DFT results

When an O atom (bonded to 1 In, 2 Ga and 1 Zn; 2.62 Å from the defect) at interstitial H (charge -1; as H on metal; nearest metals Zn at 1.8 Å, In at 1.9 Å, Ga at 2.6 Å, Zn at 2.7 Å and Ga at 3.4 Å) in amorphous InGaZnO4 of low density (5.53 g/cm³) is calculated with r2SCAN (remark: such values missed their lab check; a learned potential made the glass; usually not the lowest form at this charge; the sign means little, as η is near 1), the ¹⁷O quadrupole coupling C_Q (eQV_zz/h) is -2.72 MHz and the electric field gradient asymmetry parameter is 0.98.